Computed values

At the PBEsol level, a Co_Au center in A15 V3Au (1 in every 8 substituted) shows a substitution energy of -0.46 eV.
At the r²SCAN level, an Al_Mg center in MgPt6Pd [Fm-3m] (1 in every 4 substituted) shows a substitution energy of -0.08 eV.
According to HSE06, Sc substituting for Hf in Hf2Ga2Al [P4/mbm] (1 in 16) has a substitution energy of -0.54 eV.
At the HSE06 level, Mg substituting for Ti in TiNi2Cu [Pmmn] (1 in 8) shows a substitution energy of 1.18 eV.
At the r²SCAN level, a Pd_Au center in AuAg2Sn [I-4m2] (1 in every 8 substituted) shows a substitution energy of -0.65 eV.
According to r2SCAN+SOC, a S_P center (next to 1 B) in InAlBP3 [P3m1] (1 in every 27 substituted) has a substitution energy of 0.20 eV.
At the optB88-vdW level, an As_Si center (6-fold site) in TaMoSi [P-62m] (1 in every 9 substituted) (remark: doubtful: it includes the strain energy of another functional's geometry) shows a substitution energy of 0.83 eV.
According to r²SCAN, a Sn_In center (site 1 of 3) in La2RhIn8 [Cmmm] (1 in every 24 substituted) has a substitution energy of -0.07 eV.
According to r²SCAN, Fe substituting for Rh in V7Rh [Im-3m] (1 in 4) has a substitution energy of 1.23 eV.
According to PBEsol+D3(BJ), a Se_P center (3-fold site) in CsCdInP2 [C2/m] (1 in every 12 substituted) (remark: doubtful: it includes the strain energy of another functional's geometry) has a substitution energy of -0.77 eV.
At the HSE06 level, a Zn_Ga center in Zr3GaN2 [P63/mmc] (1 in every 6 substituted) shows a substitution energy of 1.06 eV.
At the MACE-MPA-0 (machine-learned potential) level, an Al_Sn center in Au7AgSn2Sb2 [C2/m] (1 in every 8 substituted) shows a substitution energy of -0.31 eV.